{"formula": "Al₂Ga₂P₃As", "sg": "#156", "xc": "DFT-r2SCAN", "volume [Å³ per atom]": 21.0}